Relaxed structures from a DFT study of the reaction B-O-H* + AlMe3 → B-O-AlMe2* + CH4 (next cycle's ligand exchange; following O-H* + BCl3 → O-BCl2* + HCl and then O-BCl2* + H2O → O-BCl(OH)* + HCl and then O-BCl(OH)* + H2O → O-B(OH)2* + HCl; the grafted B is bonded to one O of the surface) on α-cristobalite SiO2(101) with 4.9 single silanols per nm²

They can include metastable forms, forms that only their symmetry keeps from distorting, and reference structures, such as a clean host or a free molecule. Many lattices were held, and may come from another functional. Learned potentials proposed many of the starting structures, and made any amorphous part.

A slab (1 Al, 1 B, 3 C, 26 H, 66 O and 32 Si atoms), relaxed in r2SCAN+rVV10 with the first 40 atoms held:
129
Lattice="12.8567 0 0 -2.0524 12.6918 0 0 0 27.5" pbc="T T F"
H 7.08 2.814 6
H 3.353 5.987 6
H -0.375 9.16 6
H 8.755 12.333 6
H 1.73 0.184 6.474
H 10.859 3.357 6.474
H 7.132 6.53 6.474
H 3.405 9.703 6.474
O 5.86 1.102 7.332
O 2.133 4.275 7.332
O 11.262 7.448 7.332
O 7.535 10.621 7.332
Si 6.589 2.542 7.355
Si 2.862 5.715 7.355
Si -0.866 8.888 7.355
Si 8.264 12.061 7.355
Si 2.254 0.294 7.843
O 9.266 0.518 7.774
Si 11.383 3.467 7.843
O 5.539 3.691 7.774
Si 7.656 6.64 7.843
O 1.812 6.864 7.774
Si 3.929 9.813 7.843
O 10.942 10.037 7.774
O 0 2.816 7.898
O 9.129 5.989 7.898
O 5.402 9.162 7.898
O 1.675 12.335 7.898
Si 5.232 0.017 8.345
O 2.383 1.84 8.29
Si 1.505 3.19 8.345
O 11.512 5.013 8.29
Si 10.634 6.363 8.345
O 7.785 8.186 8.29
Si 6.907 9.536 8.345
O 4.058 11.358 8.29
O 7.806 2.577 8.414
O 4.078 5.75 8.414
O 0.351 8.923 8.414
O 9.48 12.096 8.414
Si 9.105 1.72 8.852
O 10.411 2.671 8.868
Si 5.381 4.895 8.854
O 6.683 5.849 8.865
Si 1.651 8.066 8.854
O 2.953 9.023 8.867
Si 10.775 11.237 8.85
O -0.774 12.19 8.871
O 5.234 0.63 9.843
O 1.517 3.803 9.838
O 10.671 7.006 9.823
O 6.96 10.19 9.815
O 10.535 10.65 10.336
O 8.896 1.151 10.35
O 5.201 4.341 10.36
O 1.466 7.496 10.357
O 9.285 5.283 11.23
O 5.483 8.503 11.175
Si 6.275 9.914 11.241
Si 4.588 0.421 11.307
O 0.102 2.16 11.341
Si 0.887 3.579 11.304
Si 10.015 6.728 11.265
O 1.701 11.721 11.32
O -0.132 4.788 11.633
O 8.957 7.902 11.602
O 5.246 11.113 11.569
O 3.614 1.658 11.656
Si 9.403 1.321 11.88
Si 5.709 4.562 11.886
Si 1.949 7.708 11.89
Si 11.038 10.808 11.864
O -0.348 10.167 12.023
O 10.872 0.678 12.062
O 7.179 3.94 12.102
O 3.428 7.108 12.124
O 9.531 2.873 12.303
O 5.827 6.13 12.27
Si 4.974 7.495 12.347
O 2.051 9.275 12.277
O -1.677 12.365 12.28
O 5.768 0.386 12.417
Si 12.408 1.058 12.387
O 2.061 3.622 12.41
Si 8.727 4.274 12.381
O 11.173 6.783 12.394
O 7.42 9.913 12.382
Si 1.161 10.616 12.373
Si 8.728 9.029 12.746
Si 5.046 12.22 12.731
O 8.37 0.514 12.83
Si 3.406 2.801 12.798
O 4.665 3.804 12.848
Si -0.363 5.927 12.765
O 0.914 6.916 12.846
O 10.005 10.021 12.831
O 8.94 4.992 13.828
O 5.196 8.252 13.78
O -0.219 1.712 13.865
O 1.282 11.217 13.855
H 4.971 10.473 14.149
O 4.786 11.426 14.145
H 9.826 4.916 14.21
O -0.722 5.242 14.197
H 6.087 8.173 14.154
O 8.365 8.308 14.16
O 3.264 2.159 14.271
H 8.696 7.411 14.296
H 2.462 1.667 14.485
H -0.185 4.498 14.489
H 12.531 1.128 14.622
H 5.926 2.367 15.028
H 3.416 11.804 14.994
B 1.4 11.958 14.978
H 7.368 1.421 15.422
O 2.657 12.163 15.528
O 0.306 12.482 15.584
C 6.49 1.919 15.855
H 2.614 0.276 16.389
H 6.881 2.754 16.451
Al 5.391 0.689 16.938
H 3.154 2.134 17.108
H 5.013 11.49 17.519
C 3.726 1.436 17.733
C 4.287 12.092 18.081
H 3.03 0.728 18.206
H 4.08 2.046 18.576
H 3.612 11.389 18.584
H 4.86 12.593 18.872

A slab (1 Al, 1 B, 3 C, 26 H, 66 O and 32 Si atoms), relaxed in r2SCAN+rVV10 with the first 40 atoms held:
129
Lattice="12.8567 0 0 -2.0524 12.6918 0 0 0 27.5" pbc="T T F"
H 7.08 2.814 6
H 3.353 5.987 6
H -0.375 9.16 6
H 8.755 12.333 6
H 1.73 0.184 6.474
H 10.859 3.357 6.474
H 7.132 6.53 6.474
H 3.405 9.703 6.474
O 5.86 1.102 7.332
O 2.133 4.275 7.332
O 11.262 7.448 7.332
O 7.535 10.621 7.332
Si 6.589 2.542 7.355
Si 2.862 5.715 7.355
Si -0.866 8.888 7.355
Si 8.264 12.061 7.355
Si 2.254 0.294 7.843
O 9.266 0.518 7.774
Si 11.383 3.467 7.843
O 5.539 3.691 7.774
Si 7.656 6.64 7.843
O 1.812 6.864 7.774
Si 3.929 9.813 7.843
O 10.942 10.037 7.774
O 0 2.816 7.898
O 9.129 5.989 7.898
O 5.402 9.162 7.898
O 1.675 12.335 7.898
Si 5.232 0.017 8.345
O 2.383 1.84 8.29
Si 1.505 3.19 8.345
O 11.512 5.013 8.29
Si 10.634 6.363 8.345
O 7.785 8.186 8.29
Si 6.907 9.536 8.345
O 4.058 11.358 8.29
O 7.806 2.577 8.414
O 4.078 5.75 8.414
O 0.351 8.923 8.414
O 9.48 12.096 8.414
Si 5.384 4.897 8.845
Si 1.651 8.063 8.848
Si 10.776 11.234 8.849
Si 9.104 1.719 8.852
O 10.411 2.67 8.868
O 6.682 5.855 8.863
O 2.949 9.027 8.867
O -0.774 12.189 8.871
O 5.188 0.632 9.846
O 1.532 3.792 9.848
O 10.683 7.021 9.814
O 6.944 10.209 9.812
O 8.88 1.154 10.349
O 5.23 4.328 10.343
O 1.482 7.441 10.33
O 10.557 10.61 10.321
O 9.316 5.287 11.214
O 5.466 8.548 11.175
Si 4.607 0.473 11.344
Si 0.924 3.581 11.332
Si 10.04 6.733 11.258
Si 6.288 9.938 11.253
O 0.137 2.168 11.368
O 1.727 11.773 11.461
O 8.976 7.899 11.601
O 5.273 11.131 11.642
O -0.099 4.794 11.652
O 3.659 1.705 11.762
Si 5.764 4.6 11.848
Si 1.998 7.668 11.847
Si 11.077 10.788 11.842
Si 9.449 1.326 11.857
O 10.912 0.671 11.97
O -0.307 10.143 12.012
O 7.217 3.94 12.084
O 3.471 7.055 12.093
O 5.925 6.175 12.178
O 2.123 9.247 12.159
O -1.636 12.35 12.206
O 9.581 2.879 12.278
Si 5.007 7.493 12.32
O 5.85 0.485 12.382
Si 12.437 1.03 12.373
O 2.089 3.645 12.45
Si 8.768 4.272 12.362
O 11.204 6.792 12.378
O 7.451 9.912 12.375
Si 1.208 10.549 12.383
Si 8.759 9.031 12.74
O 4.694 3.932 12.834
Si -0.331 5.947 12.769
O 0.956 6.929 12.837
O 10.044 10.013 12.822
Si 5.087 12.287 12.754
O 8.441 0.536 12.851
Si 3.461 2.887 12.879
O 8.982 4.985 13.813
O 5.209 8.194 13.781
O 12.576 1.569 13.898
O 1.389 10.938 13.951
H 6.11 8.15 14.137
H 6.709 2.285 14.247
H 9.864 4.891 14.202
O -0.7 5.317 14.221
O 8.398 8.317 14.159
O 4.734 11.61 14.211
H 8.74 7.425 14.298
H 4.887 10.66 14.297
O 3.376 2.341 14.378
H 0.111 0.929 14.505
B 1.253 12.112 14.614
O 2.132 0.072 14.733
H -0.029 4.802 14.681
H 2.339 5.462 14.721
H 2.312 1.042 14.776
H 3.256 12.224 14.897
O 2.416 12.679 15.169
C 6.419 2.366 15.299
Al 4.559 1.881 15.635
H 6.609 3.407 15.588
H 1.785 4.153 15.805
C 2.196 5.163 15.76
H 7.119 1.752 15.879
H 3.164 5.155 16.261
H 1.536 5.872 16.261
H 2.735 1.552 17.433
C 3.739 1.99 17.402
H 3.638 3.024 17.748
H 4.335 1.467 18.158

A slab (1 Al, 1 B, 3 C, 26 H, 66 O and 32 Si atoms), relaxed in r2SCAN+rVV10 with the first 40 atoms held:
129
Lattice="12.8567 0 0 -2.0524 12.6918 0 0 0 27.5" pbc="T T F"
H 7.08 2.814 6
H 3.353 5.987 6
H -0.375 9.16 6
H 8.755 12.333 6
H 1.73 0.184 6.474
H 10.859 3.357 6.474
H 7.132 6.53 6.474
H 3.405 9.703 6.474
O 5.86 1.102 7.332
O 2.133 4.275 7.332
O 11.262 7.448 7.332
O 7.535 10.621 7.332
Si 6.589 2.542 7.355
Si 2.862 5.715 7.355
Si -0.866 8.888 7.355
Si 8.264 12.061 7.355
Si 2.254 0.294 7.843
O 9.266 0.518 7.774
Si 11.383 3.467 7.843
O 5.539 3.691 7.774
Si 7.656 6.64 7.843
O 1.812 6.864 7.774
Si 3.929 9.813 7.843
O 10.942 10.037 7.774
O 0 2.816 7.898
O 9.129 5.989 7.898
O 5.402 9.162 7.898
O 1.675 12.335 7.898
Si 5.232 0.017 8.345
O 2.383 1.84 8.29
Si 1.505 3.19 8.345
O 11.512 5.013 8.29
Si 10.634 6.363 8.345
O 7.785 8.186 8.29
Si 6.907 9.536 8.345
O 4.058 11.358 8.29
O 7.806 2.577 8.414
O 4.078 5.75 8.414
O 0.351 8.923 8.414
O 9.48 12.096 8.414
Si 5.382 4.896 8.848
Si 10.774 11.236 8.849
Si 9.106 1.719 8.855
O 10.409 2.673 8.866
O 6.681 5.853 8.863
Si 1.651 8.065 8.854
O 2.952 9.024 8.866
O -0.774 12.187 8.869
O 5.233 0.637 9.839
O 1.526 3.794 9.843
O 10.673 7.012 9.82
O 6.937 10.198 9.815
O 5.216 4.33 10.349
O 10.525 10.642 10.329
O 8.909 1.148 10.355
O 1.47 7.483 10.35
O 9.271 5.298 11.219
O 5.463 8.533 11.194
Si 4.583 0.435 11.301
O 0.086 2.145 11.315
Si 0.882 3.556 11.303
Si 10.016 6.736 11.261
Si 6.27 9.934 11.253
O 1.714 11.726 11.319
O 3.606 1.669 11.648
O -0.13 4.776 11.625
O 8.963 7.913 11.601
O 5.253 11.135 11.616
Si 9.42 1.335 11.883
Si 5.721 4.577 11.869
Si 1.954 7.696 11.883
Si 11.045 10.803 11.851
O -0.34 10.154 11.983
O 10.882 0.691 12.085
O 7.181 3.94 12.117
O 3.433 7.096 12.122
O 5.849 6.147 12.228
O 9.547 2.893 12.284
Si 4.976 7.498 12.349
O 2.059 9.267 12.252
Si 1.163 10.604 12.348
O -1.652 12.36 12.252
O 5.768 0.434 12.407
Si 12.428 1.048 12.398
O 2.041 3.588 12.431
Si 8.733 4.285 12.374
O 11.177 6.776 12.387
O 7.43 9.924 12.38
Si 8.735 9.039 12.745
Si 5.04 12.269 12.747
O 8.367 0.559 12.842
Si 3.413 2.81 12.793
O 4.653 3.846 12.825
Si -0.361 5.914 12.756
O 0.915 6.907 12.839
O 10.019 10.021 12.829
O 8.956 4.996 13.824
O 5.199 8.211 13.801
O 1.284 11.182 13.839
O -0.205 1.653 13.889
H 9.851 4.929 14.189
O -0.722 5.224 14.186
H 6.097 8.145 14.161
O 8.365 8.322 14.159
O 4.726 11.551 14.191
O 3.261 2.142 14.257
H 8.72 7.438 14.315
H 4.974 10.62 14.284
H 0.423 1.176 14.447
H -0.224 4.443 14.451
H 6.282 2.08 14.873
H 4.019 2.261 14.855
B 1.254 11.968 14.934
H 3.27 11.968 15.009
O 2.484 12.315 15.507
O 0.093 12.351 15.504
H 5.335 3.299 15.725
C 5.897 2.365 15.862
H 2.294 0.21 16.288
H 6.784 2.667 16.437
Al 5.07 0.884 16.914
H 2.637 1.929 17.189
H 5.143 12.164 17.293
C 3.345 1.335 17.785
C 4.301 12.486 17.919
H 2.799 0.493 18.232
H 3.854 11.58 18.345
H 3.591 1.983 18.637
H 6.791 0.349 18.757

A slab (1 Al, 1 B, 3 C, 26 H, 66 O and 32 Si atoms), relaxed in r2SCAN+rVV10 with the first 40 atoms held:
129
Lattice="12.8567 0 0 -2.0524 12.6918 0 0 0 27.5" pbc="T T F"
H 7.08 2.814 6
H 3.353 5.987 6
H -0.375 9.16 6
H 8.755 12.333 6
H 1.73 0.184 6.474
H 10.859 3.357 6.474
H 7.132 6.53 6.474
H 3.405 9.703 6.474
O 5.86 1.102 7.332
O 2.133 4.275 7.332
O 11.262 7.448 7.332
O 7.535 10.621 7.332
Si 6.589 2.542 7.355
Si 2.862 5.715 7.355
Si -0.866 8.888 7.355
Si 8.264 12.061 7.355
Si 2.254 0.294 7.843
O 9.266 0.518 7.774
Si 11.383 3.467 7.843
O 5.539 3.691 7.774
Si 7.656 6.64 7.843
O 1.812 6.864 7.774
Si 3.929 9.813 7.843
O 10.942 10.037 7.774
O 0 2.816 7.898
O 9.129 5.989 7.898
O 5.402 9.162 7.898
O 1.675 12.335 7.898
Si 5.232 0.017 8.345
O 2.383 1.84 8.29
Si 1.505 3.19 8.345
O 11.512 5.013 8.29
Si 10.634 6.363 8.345
O 7.785 8.186 8.29
Si 6.907 9.536 8.345
O 4.058 11.358 8.29
O 7.806 2.577 8.414
O 4.078 5.75 8.414
O 0.351 8.923 8.414
O 9.48 12.096 8.414
Si 9.108 1.72 8.856
O 10.41 2.675 8.865
Si 5.378 4.894 8.857
O 6.681 5.848 8.864
Si 1.651 8.065 8.853
O 2.953 9.022 8.867
Si 10.776 11.238 8.85
O -0.772 12.188 8.868
O 5.234 0.628 9.839
O 1.522 3.837 9.819
O 10.667 7.008 9.821
O 6.935 10.189 9.818
O 1.456 7.486 10.349
O 10.542 10.662 10.341
O 8.937 1.155 10.362
O 5.186 4.342 10.365
O 9.232 5.316 11.224
O 5.47 8.513 11.201
Si 4.59 0.43 11.303
O 0.141 2.131 11.257
Si 0.877 3.577 11.269
Si 9.999 6.742 11.26
Si 6.263 9.925 11.255
O 1.72 11.722 11.351
O 3.599 1.666 11.613
O -0.171 4.758 11.612
O 8.966 7.938 11.591
O 5.238 11.124 11.601
Si 9.425 1.357 11.898
Si 5.68 4.56 11.896
Si 1.932 7.687 11.884
Si 11.043 10.829 11.869
O -0.345 10.185 12.042
O 10.905 0.76 12.138
O 7.149 3.938 12.114
O 3.413 7.093 12.115
O 9.517 2.917 12.3
O 5.803 6.126 12.281
O 2.039 9.254 12.269
O -1.656 12.384 12.286
O 5.783 0.442 12.396
Si 12.458 1.099 12.393
O 2.05 3.64 12.376
Si 8.694 4.303 12.381
O 11.16 6.772 12.386
Si 4.953 7.494 12.36
O 7.421 9.929 12.383
Si 1.174 10.606 12.388
Si 8.731 9.051 12.746
Si 5.048 12.263 12.737
O 8.389 0.533 12.826
Si 3.372 2.787 12.766
Si -0.387 5.894 12.751
O 0.893 6.883 12.828
O 10.006 10.049 12.838
O 4.633 3.792 12.861
O 8.904 5.036 13.822
O 5.155 8.236 13.802
O -0.149 1.76 13.861
O 1.322 11.165 13.888
O 3.041 1.997 14.136
H 0.763 1.732 14.188
H 9.779 4.935 14.223
O -0.742 5.197 14.177
H 6.041 8.166 14.187
O 8.381 8.32 14.157
H 4.895 10.57 14.215
O 4.745 11.526 14.171
H 8.694 7.414 14.279
H -0.331 4.351 14.385
H 6.307 2.211 14.538
H 3.388 2.244 15.013
B 1.343 11.944 15
H 3.342 12.076 14.952
H 7.538 1.317 15.437
H -0.556 11.84 15.395
C 6.652 1.954 15.547
O 2.562 12.431 15.452
O 0.252 12.226 15.746
H 7.006 2.894 15.99
H 3.651 3.325 16.474
Al 5.247 1.164 16.69
H 2.689 1.907 16.957
C 3.684 2.364 17.01
H 4.471 12.007 17.969
H 3.806 2.66 18.061
C 5.805 0.099 18.24
H 2.913 12.294 18.741
H 6.299 0.717 19.001
